Calculated properties

HSE06 on r²SCAN geometries predicts that an In atom (bonded to 5 O; to 4 O without the defect; 2.40 Å from the defect) at interstitial H (charge +1; as a hydroxyl; nearest metals In at 2.4 Å, In at 2.7 Å, Zn at 2.8 Å, Ga at 2.8 Å and In at 2.9 Å) in amorphous-phase InGaZnO4 (remark: such values missed their lab check, which had only other elements; a learned potential made the glass) has a ¹¹⁵In NQCC (C_Q) of -198 MHz.